Simulation summary

* AgTaZn2 (space group P4mm, tetragonal): PBEsol θ_D from elastic constants 310.2 K
* Al4AsP3 (space group Amm2, orthorhombic), under biaxial strain of -3% in the (010) plane: PET-OMat-S (machine-learned potential) strain energy E_s 20.00 meV per atom, ⟨σ_∥⟩ (tension positive) -5.024 GPa
* AgBSe2 (space group I-42d, tetragonal): HSE06 computed minimum direct band gap 2.624 eV
* Al4S3Se3 (space group Cm, monoclinic): LDA (remark: doubtful) orientationally averaged effective hole mass (harmonic average) 0.641 mₑ
* ε-Au3In: PET-OMAD-S (machine-learned potential) (remark: without LO-TO splitting) top zone-centre optical mode 160 cm^-1
* NaAlNH (space group P63mc): HSE06 (remark: without LO-TO splitting) top zone-centre optical mode 1660 cm^-1
* NdIr2 (space group Fd-3m): PBEsol D(E) averaged from about 0.4 eV below to about 0.4 eV above E_F 2.402 states/eV per atom, spin polarization near the Fermi level 75.75 %, maximum spin magnetic moment on a single atom 2.957 μB
* Al5PAs3Sb (space group R3m): PET-OMat-S+D3(BJ) (machine-learned potential) formation energy per atom -0.34 eV per atom
* wurtzite AsGa (space group P63mc, hexagonal): GFN1-xTB (tight binding) highest phonon frequency at q = 0 for the cell used in the calculation 222.1 cm^-1
* AgAl4Mg (space group C2/m, monoclinic), under biaxial strain of +2.4% in the (001) plane: vdW-DF D(E) averaged from about 0.2 eV below to about 0.2 eV above E_F 0.385 states/eV per atom, strain energy E_s 3.409 meV per atom, ⟨σ_∥⟩ (tension positive) 0.724 GPa
* MgO8SnSrTi2 (space group Cm, monoclinic): PBEsol bulk modulus B_0 125 GPa
* InPd2Sr (space group P63/mmc, hexagonal), -1% uniaxial deformation along [11-20]: HSE06 volume 23.9 Å3/atom